First-principles data

CuO (copper oxide) (space group P4_2/mmc), ε_biax = +3% in the (100) plane; LDA (VWN); theoretical band gap: 0.00 eV
MgBe2Sb2 (magnesium beryllium antimonide) (space group P-3m1); DFT-HSE06; theoretical band gap: 0.00 eV
Sc2SiGeS6 (space group R3), at the lattice parameters of Sc2SiGeSe6; HSE06+D3(BJ); theoretical band gap: 2.15 eV
BaSrNi2Si2 (space group P4mm); rev-vdW-DF2; theoretical band gap: 0.00 eV